Computed values

Formula  Symmetry  Method  E_form [eV per atom]
Y3Sc2GaN6  Cm  r2SCAN  -1.70